At the r2SCAN+rVV10 level, Bi₃Ni₃Zr₂Li (Imm2) shows an enthalpy of formation of -0.50 eV/atom.

According to PBEsol, Cu₂SrNaP₂ (P-3m1) has an electrical resistivity of a square nanowire 8 nm wide at 300 K of 19.5 μΩ-cm.

At the r2SCAN level, ThCr2Si2-type Ir₂LuSi₂ shows a hyperbolic bandwidth of 0.00 eV, a C* value in CIELAB colour space of 6, a CIELAB lightness of 75, a redness (a*) of 5, a colour coordinate b* of 4 and a lowest of the three principal plasma energies of 4.00 eV.

According to r2SCAN, SrIr3B2 (P6/mmm) has a mass density of 13.84 g/cm³, an energy above the lowest-energy combination of other phases of 35 meV atom⁻¹ and a DOS(E_F) of 0.17 per eV per atom.

According to HSE06, Ga₂Ba₃Se₆ (C2/c) has a calculated band-gap energy of 2.93 eV.

At the r2SCAN level, PbPd₄Li₃ (Cmmm) shows a volume of 14.9 Å^3/atom.

At the r2SCAN+D4 level, NbSBr (R3m) shows a volume of 21.0 Å^3/atom.

At the r2SCAN level, La2AlRhO6 (R-3) shows a calculated band-gap energy of 2.03 eV.